First-principles data

Th3P4-type La3Te4, neutral V_Te, 28-atom cell
functional: r²SCAN
average DOS within approximately ±0.4 eV of the Fermi level: 0.784 states/eV per atom

CoNi7Si2Ge2 in Pm, Al substituting for Si (next to 10 Ni), 1 in 4
functional: DFT-LDA
average DOS within approximately ±0.4 eV of the Fermi level: 0.482 states/eV per atom